[WC] Ba2Au3 (space group R-3m), (11-20) surface, 11.9 Å film: E_vac − E_F = 2.85 eV
[r2SCAN+rVV10] ordered BaIn0.5Ga1.5Ge2 (space group P-4m2), Cd(In), 1 in 4 (remark: doubtful): substitutional energy = -0.15 eV
[PET-OMat-S (machine-learned potential)] Ga3NAs2 (space group C2221), Ge(Ga) (next to 2 N), 1 in 12: substitutional energy = 1.03 eV
[optB88-vdW] Ta4GaTe2Se2S4 (space group Imm2): average DOS within approximately ±0.4 eV of the Fermi level = 0.346 states/eV per atom
[SevenNet-0 (machine-learned potential)] BaSrMg5Ag5 (space group Pmmm): cell volume per atom = 24.4 Å3/atom
[DFT-PBEsol] TiNb2Mo3 (space group Cmm2), (100) surface plane, 9.5 Å film: E_surf = 3.02 J m⁻²
[HSE12] La2ScPt3Si4 (space group P-4m2), neutral Pt(i), 30-atom cell: average DOS within approximately ±0.4 eV of the Fermi level = 0.290 states/eV per atom
[MEAM (force field)] Pd2Ni (space group I4/mmm): cell volume per atom = 13.6 Å3/atom